DFT results

Sr5Sn2 [C2/c, No. 15], (001) surface, 12.6 Å thick film | BEEF-vdW (remark: doubtful: it includes the strain energy of another functional's geometry) | surface energy 0.59 J/m²
Ta5Fe [P4/mmm, No. 123], (101) surface, 6.0 Å thick film | r2SCAN+rVV10 (remark: doubtful: it includes the strain energy of another functional's geometry) | surface energy 3.27 J/m²